DFT results

According to HSE06 hybrid DFT, a slab model of the (001) surface of Bi1 Ni1 Se1 (about 9 Å thick, with Sb for the outermost Bi) has a theoretical E_gap of 0.00 eV.
At the LMBJ level, the v_N× defect (site 3 of 6) in ordered Sc0.5In0.375Al0.125N (Pmm2, orthorhombic) (32-atom cell) shows a theoretical ε(lowest unoccupied) − ε(highest occupied) of 0.000 eV.
According to HISS, S4 Se2 Sn2 Zr1 (C2/m, monoclinic) (remark: doubtful) has a hole conductivity effective mass (directional harmonic mean) of 0.675 m_0.
At the r2SCAN meta-GGA level, a (100)-oriented Nb3 Ta8 surface (C2/m, monoclinic) (7.7 Å film) shows an electron work function of 3.87 eV.